trigonal ordered Cd0.5Mg0.5Te in #156, +1.6% biaxial strain in the (0001) plane by mBJ => theoretical largest energy gap near the Fermi level 2.236 eV, theoretical gap between the highest occupied and lowest unoccupied levels 2.236 eV